DFT results

When Sr2P2S6·10H2O [P-1, no. 2] is calculated with r2SCAN+rVV10, the Pugh's ratio B/G is 2.72, the vl is 4.37 km s⁻¹, the shear wave velocity is 2.17 km s⁻¹, the vm is 2.44 km s⁻¹, the Debye temp. is 321 K and the theoretical minimum κL is 0.95 W m-1 K-1.

When CaPd2Al2 [P4/nmm] is calculated with r2SCAN, the spectral extent of optical hyperbolicity is 0.00 eV and the average imaginary part of the interband relative permittivity (800–2500 nm) is 47.

We ran r2SCAN+rVV10 on Cs4NiP2S8 [P-1, no. 2] and found that its formation energy per atom is -1.03 eV/atom.

When Sc4Ru2Cu [R-3m, no. 166] is calculated with r2SCAN (remark: metallic, and in good metals electrons carry most of the heat), the Pugh's ratio B/G is 3.27, the vl is 5.14 km s⁻¹, the shear wave velocity is 2.40 km s⁻¹, the vm is 2.70 km s⁻¹, the Debye temp. is 304 K and the theoretical minimum κL is 0.79 W m-1 K-1.

When Sr8Bi4H2O [I4/mmm, no. 139] is calculated with r2SCAN shifted to the HSE06 gap+SOC, the calculated onset energy in excess of the band gap Eg is 0.15 eV, the direct-transition absorption onset at α = 10 × 10⁴ cm⁻¹ is 2.00 eV, the direct contribution to the absorption coefficient at 589 nm is 12 per μm and the photovoltaic efficiency limit of a 0.5 μm film from direct optical transitions is 27.3 %.

We ran r2SCAN+rVV10 on C14H20N2S2 [P-1, no. 2] and found that its electron effective mass mn* (density of states) is 3.9 m0, its effective density of states in the conduction band at room temperature is 1.9e+20 per cm³, its energy offset of the second conduction band from the first is 0.08 eV, its hole effective mass is 4.1 m0, its m*_DOS,h is 8.2 m0 and its effective valence band density of states (300 K) is 5.9e+20 per cm³.

When Zr5Rh6In [Immm, no. 71] is calculated with r2SCAN, the indium 5p occupation number per atom is 2.4 and the barycentre of the filled part of the In 5p band referenced to the Fermi energy is -3.43 eV.

We ran r2SCAN on CaBi2O5 [C2/c, no. 15] and found that its volume is 17.2 Å³ per atom.

We ran r2SCAN on MoFe [R-3m] and found that its formation energy per atom is 0.14 eV/atom.

We ran r2SCAN on Sc5AsSe5 [C2/m, no. 12] and found that its CIELAB lightness L* is 56, its a* is -2, its color parameter b* is -11 and its CIELAB chroma C* is 11.

When TiNbPdAu [P4mm, no. 99] is calculated with r2SCAN, the D(EF) with spin-orbit interaction is 0.47 per eV per atom.

When orthorhombic PbCrO4 is calculated with r2SCAN, the electron effective mass mn* (density of states) is 1.3 m0, the effective density of states in the conduction band at room temperature is 3.8e+19 per cm³, the energy offset of the second conduction band from the first is 0.14 eV, the hole effective mass is 2.4 m0, the m*_DOS,h is 6.8 m0 and the effective valence band density of states (300 K) is 4.5e+20 per cm³.

When La3Ga11 [Immm] is calculated with r2SCAN, the ratio of absorption cross-section to particle volume for a small sphere suspended in water at wavelengths of 400 to 700 nm is 11 μm²/μm³ and the ratio of absorption cross-section to particle volume for a small sphere suspended in water at wavelengths of 700 to 1350 nm is 3.5 μm²/μm³.

We ran r2SCAN on YScAl2 [P4/mmm, no. 123] and found that its average partial charge on yttrium by Bader partitioning is 1.31 e, its average partial charge on scandium by Bader partitioning is 1.30 e and its average partial charge on aluminum by Bader partitioning is -1.30 e.

When Hf3CoIrCuAl3 [P-6, no. 174] is calculated with r2SCAN, the magnetization is 0.038 T and the spin polarization P at the Fermi energy is 14 %.

We ran r2SCAN on ScZr4Zn [P4/mmm, no. 123] and found that its interband contribution to ε2 at 0.5 eV is 81, its interband contribution to ε2 at 0.75 eV is 45, its interband contribution to ε2 at 1 eV is 34, its interband contribution to ε2 at 1.25 eV is 27, its interband contribution to ε2 at 1.5 eV is 26 and its interband contribution to ε2 at 2 eV is 22.

When BaMgZnSn2 [I-4m2, no. 119] is calculated with r2SCAN, the interband contribution to ε2 at 3 eV is 17 and the interband contribution to ε2 at 5 eV is 5.5.

We ran r2SCAN on SrCaTi2N4 [P4mm, no. 99] and found that its hydrostatic pressure coefficient of the energy gap is -7.6 meV/GPa, its calculated V(dE_g/dV) is 1.03 eV, its calculated direct-gap volume deformation potential aV is 1.03 eV and its incompressibility K is 136 GPa.

When Sr2AuIn6 [P-3m1, no. 164] is calculated with r2SCAN, the interband contribution to ε2 at 3 eV is 13 and the interband contribution to ε2 at 5 eV is 3.8.

We ran r2SCAN+rVV10 on C8H10Br2CdN6O2 [P-1] and found that its electron m* at 7° relative to [10−1] is 5.0 m0, its effective mass mn* for electrons 20° away from the a axis is 10 m0 and its electron effective mass at 8° from the normal to the ac plane is 18 m0.

We ran r2SCAN on Mn8Co2C [Pmmm, no. 47] and found that its maximum sphere-projected spin moment is 3.58 Bohr magnetons and its E(best non-AM order) − E(best AM order) is -132 meV per magnetic atom.

We ran r2SCAN+rVV10 on Rb2MgSnS4 [I-4] and found that its barycentre of the filled part of the S 3p band referenced to the valence band edge Ev is -1.21 eV.

When CsAuBr2Cl [I4/mmm, no. 139] is calculated with r2SCAN+SOC, the spin splitting of the valence band is 0.00 meV, the coefficient α of the SOC-induced valence-band spin splitting is 0.00 eV Å, the energy separation of the spin-split conduction bands is 0.00 meV and the spin-splitting parameter α of the conduction band is 0.00 eV Å.

We ran r2SCAN on Sc2Co2Sn [C2/c, no. 15] and found that its principal EFG component Vzz at the Sc site is 2.05 ×10²¹ V/m², its electric field gradient asymmetry η at the scandium nucleus is 0.81, its Sc NQCC (absolute value) is 10.9 MHz, its highest-frequency Sc NQR line is 2.17 MHz, its principal EFG component Vzz at the Co site is 2.55 ×10²¹ V/m² and its electric field gradient asymmetry η at the cobalt nucleus is 0.89.